Calculated properties

* Ac₂CoCrO₆ (R3̄), transition: Curie: r²SCAN linear response, mean field mean-field Curie temperature by linear response 174 K